Simulation summary

formula, space group, theory, result, measured
Au2Al, Pnma, DFT-r2SCAN, mass density 14.14 g/cc; E_coh per atom 3.80 eV per atom; D(EF) 0.195 per eV per atom, -
monoclinic silver hafnium iridium oxide (Ag2HfIrO5), "C2/m, monoclinic", DFT-r2SCAN, mass density 7.89 g/cc; signed distance to the hull of all other phases (positive above) 193 meV/atom; E_coh per atom 5.15 eV per atom, -
triclinic barium zinc tungsten telluride (BaZnW2Te6), "P-1, triclinic", DFT-r2SCAN, mass density 7.03 g/cc; signed distance to the hull of all other phases (positive above) 68 meV/atom; E_coh per atom 3.85 eV per atom; D(EF) 0.16 per eV per atom, -
monoclinic zirconium molybdenum oxide (ZrMoO4), "P2_1/c, monoclinic", DFT-r2SCAN, mass density 6.07 g/cc; signed distance to the hull of all other phases (positive above) 43 meV/atom; E_coh per atom 6.66 eV per atom; D(EF) 0.11 per eV per atom, -
LiSm2YTe5, C2/m, DFT-r2SCAN, mass density 5.69 g/cc; signed distance to the hull of all other phases (positive above) 11 meV/atom, -
Lu2NiO5, P42/mbc, r2SCAN+U, mass density 8.42 g/cc; signed distance to the hull of all other phases (positive above) 111 meV/atom, -
tetragonal FeRuPd2Al4 intermetallic, "P4/mmm, tetragonal", DFT-r2SCAN, mass density 7.44 g/cc; signed distance to the hull of all other phases (positive above) 74 meV/atom; E_coh per atom 4.88 eV per atom; D(EF) 0.31 per eV per atom, -
SnNbSe4, P-1, r2SCAN+rVV10, mass density 5.84 g/cc; signed distance to the hull of all other phases (positive above) 78 meV/atom; E_coh per atom 4.16 eV per atom; D(EF) 0.21 per eV per atom, -
FeTaO4, Pmc21, DFT-r2SCAN, mass density 6.92 g/cc; signed distance to the hull of all other phases (positive above) 132 meV/atom; E_coh per atom 6.37 eV per atom, -
monoclinic aluminum oxide (Al4O5), "P2_1/c, monoclinic", DFT-r2SCAN, mass density 3.53 g/cc; signed distance to the hull of all other phases (positive above) 54 meV/atom; E_coh per atom 6.18 eV per atom; D(EF) 0.02 per eV per atom, -
monoclinic cobalt gallium niobium oxide (CoGaNbO6), "P2/c, monoclinic", r2SCAN+U, mass density 5.49 g/cc; signed distance to the hull of all other phases (positive above) 88 meV/atom, -
cubic ScW2 intermetallic, "Fd-3m, cubic", DFT-r2SCAN, mass density 12.42 g/cc; E_coh per atom 6.57 eV per atom; D(EF) 1.033 per eV per atom, -
orthorhombic PNF2, "Cmc2_1, orthorhombic", r2SCAN+rVV10, mass density 2.61 g/cc; signed distance to the hull of all other phases (positive above) -82 meV/atom; E_coh per atom 4.49 eV per atom, "PNF2 (monoclinic, high-temperature form, P21/c): density = 2.22 g/cm³ (X-ray)"
orthorhombic platinum aluminum niobium oxide (PtAlNbO6), "P2_12_12, orthorhombic", DFT-r2SCAN, mass density 7.24 g/cc; signed distance to the hull of all other phases (positive above) 38 meV/atom; E_coh per atom 5.87 eV per atom, -
hexagonal Fe12BP5, "P-62m, hexagonal", DFT-r2SCAN, mass density 7.23 g/cc; signed distance to the hull of all other phases (positive above) 22 meV/atom; E_coh per atom 4.68 eV per atom; D(EF) 0.36 per eV per atom, -
trigonal cobalt diselenide, "P-3m1, trigonal", r2SCAN+rVV10, mass density 6.77 g/cc; signed distance to the hull of all other phases (positive above) 55 meV/atom; E_coh per atom 3.77 eV per atom; D(EF) 0.55 per eV per atom, CoSe2 (Pa-3): density = 7.1618 g/cm³ (300 K)